{"compound": "Sr₂HgUS₅", "space_group": "Cmc2₁, No. 36", "method": "r²SCAN+rVV10", "principal component of the electric field gradient at the mercury site [×10²¹ V/m²]": 42.8, "EFG asymmetry parameter η at the Hg site": 0.53, "magnitude of e²qQ/h at the Hg site [MHz]": 401, "highest ν_NQR(Hg) [MHz]": 210}
{"compound": "Rh₂IrAl₈", "space_group": "Cm, No. 8", "method": "r²SCAN", "principal component of the electric field gradient at the iridium site [×10²¹ V/m²]": -15.9, "EFG asymmetry parameter η at the Ir site": 0.95, "magnitude of e²qQ/h at the Ir site [MHz]": 314, "highest ν_NQR(Ir) [MHz]": 179}
{"compound": "V₄AuGaC₂", "space_group": "P6̄m2, No. 187", "method": "r²SCAN", "principal component of the electric field gradient at the carbon site [×10²¹ V/m²]": 0.08}
{"compound": "CrNiPt", "space_group": "Imm2, No. 44", "method": "r²SCAN", "principal component of the electric field gradient at the platinum site [×10²¹ V/m²]": -7.88, "EFG asymmetry parameter η at the Pt site": 0.64}
{"compound": "CaTiPt₂Zn", "space_group": "I4̄m2, No. 119", "method": "r²SCAN", "principal component of the electric field gradient at the platinum site [×10²¹ V/m²]": -30.1, "EFG asymmetry parameter η at the Pt site": 0.72}
{"compound": "Y₆PtAg₅", "space_group": "Cmmm, No. 65", "method": "r²SCAN", "principal component of the electric field gradient at the platinum site [×10²¹ V/m²]": 1.73, "EFG asymmetry parameter η at the Pt site": 0.70}
{"compound": "CsHgI₂F", "space_group": "P2₁/m, No. 11", "method": "r²SCAN+rVV10", "principal component of the electric field gradient at the mercury site [×10²¹ V/m²]": -34.1, "EFG asymmetry parameter η at the Hg site": 0.13}
{"compound": "CrGeOS", "space_group": "P1", "method": "r²SCAN", "principal component of the electric field gradient at the chromium site [×10²¹ V/m²]": -1.93, "EFG asymmetry parameter η at the Cr site": 0.51, "magnitude of e²qQ/h at the Cr site [MHz]": 7.01, "highest ν_NQR(Cr) [MHz]": 3.66, "principal component of the electric field gradient at the germanium site [×10²¹ V/m²]": -16.2, "EFG asymmetry parameter η at the Ge site": 0.58}